DFT results

monoclinic ordered In0.6Ga0.2Al0.2N (Cm)
functional: r²SCAN
calculated density: 6.272 g cm⁻³
average nearest-neighbor distance ⟨dNN⟩: 1.992 Å
a-axis lattice constant: 17.51 Å
unit-cell parameter b: 3.351 Å
lattice parameter c: 4.797 Å
angle β between the conventional lattice vectors a and c: 105.9 °

orthorhombic ordered Cd0.6Zn0.4Se0.4Te0.6 (Imm2), under biaxial strain of +2% in the (010) plane, other dimensions fixed
functional: PET-OMat-S (machine-learned potential)
lowest zone-center optical phonon frequency (negative if imaginary): 32.97 1/cm

orthorhombic BrCl3Zr (Pmn2_1), at the lattice parameters of SnCl3Br
functional: B3LYP
computed Eg (direct): 5.426 eV

CaZnSn (P63/mmc)
functional: GGA-PBEsol
formation energy per atom: -0.52 eV per atom

tetragonal GaMgP (P4/nmm)
functional: r2SCAN+D4
density of electronic states g(E) within roughly 0.4 eV on either side of the Fermi level: 0.308 states/eV per atom

orthorhombic ordered In0.2Al0.8P (Imm2), [100], [001] shear strain component = +4.5%
functional: GGA-PBEsol
static dielectric constant: 11.2

tetragonal As2Cd (I4_122), under uniaxial strain of -0.75% in the [110] direction
functional: GGA-PBEsol
V/N: 24.5 Å³/atom

Sr2CuZnO4 (P4/mmm), +1% biaxial strain in the (001) plane
functional: HSE
density of electronic states g(E) within roughly 0.2 eV on either side of the Fermi level: 0.071 states/eV per atom
ΔE vs. the undeformed cell: 2.067 meV per atom
average in-plane stress (tensile positive): 2.015 GPa

monoclinic Al3InN3Sb (Pm)
functional: GGA-PBEsol
V/N: 16.1 Å³/atom

monoclinic AgCuS6Sc2Sn2 (Cm), under uniaxial strain of +2% in the [100] direction
functional: r²SCAN
V/N: 22.0 Å³/atom

orthorhombic CuPtY2 (Amm2)
functional: PET-OMat-S (machine-learned potential)
lowest zone-center optical phonon frequency (negative if imaginary): 94.68 1/cm

triclinic LiTe (P-1)
functional: HSE
computed energy band gap: 0.67 eV

orthorhombic Mo5Ta3 (Fmmm), at the lattice parameters of W3Mo5
functional: GGA-PBEsol
density of electronic states g(E) within roughly 0.2 eV on either side of the Fermi level: 0.472 states/eV per atom

orthorhombic CoIrNbRu (Pmmm)
functional: GGA-PBEsol
B0: 300 GPa

orthorhombic F7KY2 (Cmmm)
functional: r²SCAN
lowest zone-center optical phonon frequency (negative if imaginary): 14.94 1/cm
mean clamped-ion dielectric constant: 2.065
mean long-wavelength refractive index: 1.437

NaSe (Cmce)
functional: MN12-SX
computed energy band gap: 2.05 eV

Pb2ScNbO6 (P4/mmm)
functional: GGA-PBEsol
V/N: 13.3 Å³/atom

triclinic ordered CuGa0.5Al0.5Se0.5S1.5 (P1)
functional: GGA-PBEsol
formation energy per atom: -0.68 eV per atom

orthorhombic Ga4Sr (Fmmm)
functional: HSE
remark: doubtful
density of electronic states g(E) within roughly 0.4 eV on either side of the Fermi level: 0.176 states/eV per atom

tetragonal AgBaFSe (P4/nmm), under uniaxial strain of +1% in the [100] direction
functional: M06-SX
computed energy band gap: 2.37 eV

rhombohedral ordered Mg0.5Cd0.5S (R3m), -1.5% biaxial strain parallel to (0001)
functional: HSE
computed energy band gap: 2.96 eV

orthorhombic AgCuFr2O4 (Amm2)
functional: GGA-PBEsol
V/N: 23.6 Å³/atom

tetragonal ordered BeS0.5Se0.5 (P-4m2)
functional: PBEsol+D3(BJ)
computed Eg (direct): 4.048 eV

orthorhombic GaNbRu3Ti (Amm2), under uniaxial strain of -3% in the [001] direction
functional: r²SCAN
remark: without LO-TO splitting
highest optical phonon frequency at Γ: 293 1/cm

WRhCu2 (P4/mmm)
functional: r²SCAN
calculated density: 12.94 g cm⁻³
average nearest-neighbor distance ⟨dNN⟩: 2.607 Å
a-axis lattice constant: 3.686 Å
lattice parameter c: 3.908 Å
⟨d⟩ from the W site to its 12 NNs: 2.660 Å

cubic ordered CdTe0.75Se0.25 (P-43m)
functional: OFR2
V/N: 32.6 Å³/atom

VTi3C2N2 (P4/mmm)
functional: HSE
computed energy band gap: 0.00 eV

tetragonal Al3AsSb2 (I-4m2)
functional: GGA-PBEsol
V/N: 27.1 Å³/atom

Cu2CdSiSe2Te2 (Fmm2)
functional: GGA-PBEsol
formation energy per atom: -0.23 eV per atom

tetragonal Cd2HgS2Se (I-4m2)
functional: DFT-LDA
B0: 65 GPa

tetragonal ordered ZnSe0.8Te0.2 (I-4m2), -2% biaxial strain parallel to (100)
functional: HSE
V/N: 23.7 Å³/atom

tetragonal GeHfNbTi (P4mm)
functional: MACE-MPA-0 (machine-learned potential)
V/N: 17.8 Å³/atom